Simulation summary

We ran r²SCAN+rVV10//rev-vdW-DF2 on RuCl4(a) + AlH2(a) → AlH2Cl(a) + RuCl3(a) on a Ru(0001) surface (remark: this method puts whole depositions too far uphill) and found that its ΔE_rxn (species adsorbed separately) is -0.32 eV.